compound	symmetry	system	method	strain component in the direction normal to (0001) [%]
La-Ni-Zn compound LaNi₂Zn	P6₃/mmc, No. 194	biaxial ε∥ = -2.4%, (0001) plane	DFT-PBEsol	2.322
CdZnSe2	P63mc	-3% biaxial strain in the (0001) plane	DFT-PBEsol	2.263
Sc₂InAlN₄ (scandium indium aluminum nitride)	R3m, No. 160	biaxial ε∥ = +1.5%, (0001) plane	DFT-PBEsol	-0.681
Mn₂HfTiO₆ (manganese hafnium titanium oxide)	R3, No. 146	biaxial ε∥ = -0.5%, (0001) plane	DFT (LDA)	0.503
InGaSeTe	R3m	+1% biaxial strain in the (0001) plane	PBE+D3(BJ)	-0.699
In3GaTe2S2	P3m1	+1.5% biaxial strain in the (0001) plane	r2SCAN+D3(BJ)	-0.959
V₂Mo₂S₇Te	P3m1, No. 156	biaxial ε∥ = +2%, (0001) plane	PBE+D3(BJ)	-1.264
NbHf₅C₃N₃	P3m1, No. 156	biaxial ε∥ = +0.5%, (0001) plane	DFT-PBE	-0.334
SbFeNi₂O₆	R3, No. 146	biaxial ε∥ = -1%, (0001) plane	DFT-PBE	1.055
GeSb2Se2Te2	R-3m	-1.5% biaxial strain in the (0001) plane	DFT-r2SCAN	1.636
Ge3Si3N8	P-6	+2% biaxial strain in the (0001) plane	DFT-PBE	-0.738
ordered Cd₀.₅Zn₀.₅Te	P3m1, No. 156	biaxial ε∥ = -1.6%, (0001) plane	DFT-PBE	1.000
Mg₂GeSiO₆	R3, No. 146	biaxial ε∥ = +1%, (0001) plane	DFT-PBEsol	-0.530
Li₂MgSnGe₂ (lithium magnesium tin germanide)	R3m, No. 160	biaxial ε∥ = +1.6%, (0001) plane	DFT-PBE	-0.721
Co-Ag-Cu compound CoAg₂Cu	P-6m2, No. 187	biaxial ε∥ = +0.5%, (0001) plane	DFT-PBE	-0.400
2H-PbI₂	-	biaxial ε∥ = -2.25%, (0001) plane	PBE+D3(BJ)	2.201
ordered GaP₀.₂As₀.₈	R3m, No. 160	biaxial ε∥ = +1%, (0001) plane	DFT-PBE	-0.418
KCrS₂ (potassium chromium sulfide)	R-3m, No. 166	biaxial ε∥ = -2.4%, (0001) plane	DFT-r2SCAN	1.496
Ni₆HfGe₃Si₃	P-6m2, No. 187	biaxial ε∥ = -0.75%, (0001) plane	DFT-PBEsol	0.421
ZnAl₂SnO₆ (zinc aluminum tin oxide)	P-3m1, No. 164	biaxial ε∥ = -1%, (0001) plane	PBE+D3(BJ)	1.558
ordered Ga₀.₅Al₀.₅N	P3m1, No. 156	biaxial ε∥ = -1%, (0001) plane	DFT-PBE	0.469
ordered Mg₀.₅Zn₀.₅O	R-3m, No. 166	biaxial ε∥ = +2%, (0001) plane	DFT-PBE	-1.141
InGa₂Al₂Sb₅ (indium gallium aluminum antimonide)	R3m, No. 160	biaxial ε∥ = +1%, (0001) plane	DFT-PBE	-0.488
GeTiO₄	P312, No. 149	biaxial ε∥ = +0.5%, (0001) plane	DFT-r2SCAN	-0.164
rhombohedral perovskite NbKO₃	-	biaxial ε∥ = +1.6%, (0001) plane	DFT-PBE	-0.632
Ni₇Al₂Ge₂ (nickel aluminum germanide)	P-6m2, No. 187	biaxial ε∥ = -1.5%, (0001) plane	DFT-PBEsol	0.768
SrTiO3	P63/mmc	+2.4% biaxial strain in the (0001) plane	DFT-PBE	-1.321
trigonal Te	P3121	+2.4% biaxial strain in the (0001) plane	PBE+D3(BJ)	-1.829
Li₂TaNbS₆ (lithium tantalum niobium sulfide)	R3, No. 146	biaxial ε∥ = +2%, (0001) plane	DFT-PBE	-1.362
rhombohedral perovskite GaLaO₃	-	biaxial ε∥ = +0.75%, (0001) plane	DFT-PBEsol	-0.504
Na₂AgI₃ (sodium silver iodide)	P-3m1, No. 164	biaxial ε∥ = -0.8%, (0001) plane	DFT-PBEsol	0.854
ordered GaSe₀.₆₂₅S₀.₃₇₅	P3m1, No. 156	biaxial ε∥ = -1%, (0001) plane	r2SCAN+D3(BJ)	0.515